Simulation summary

According to r2SCAN+SOC, a neutral vacant Hf site (6-fold site) in rhombohedral Hf2Ti3Al2C3 in R3m, No. 160 (40-atom cell) has an average DOS within approximately ±0.4 eV of the Fermi level of 0.370 states/eV per atom.

According to HSE06, the (100) surface of Ag5Se2S in Imm2 (4.4 Å film) (remark: doubtful) has an average DOS within approximately ±0.2 eV of the Fermi level of 0.250 states/eV per atom.

According to HSE06, the neutral Pd self-interstitial in monoclinic PdZrMoSe6 in Cm, No. 8 (27-atom cell, from the pure elements) (remark: doubtful: it includes the strain energy of another functional's geometry) has a formation energy of -0.29 eV.

At the r2SCAN+D3(BJ) level, monoclinic HfPt2S2Se4 in C2/m, No. 12 shows a V/N of 22.0 Å3/atom.

At the r2SCAN+SOC level, rhombohedral Y4Ir2Pd in R-3m, No. 166 (remark: doubtful: it includes the strain energy of another functional's geometry) shows a ΔEf of -0.88 eV/atom.

According to AM05, a (010)-oriented surface of monoclinic CsMgTlTe2 in C2/m, No. 12 (4.7 Å film) (remark: doubtful: it includes the strain energy of another functional's geometry) has an E_surf of 0.22 J/m².

At the optPBE-vdW level, a (001)-oriented surface of orthorhombic ScPtAl in Pnma, No. 62 (11.3 Å film) (remark: doubtful: it includes the strain energy of another functional's geometry) shows an E_surf of 1.67 J/m².

According to N12-SX, a (100)-oriented surface of orthorhombic PtGeS in Pca21, No. 29 (8.8 Å film) has an electron affinity of 4.38 eV.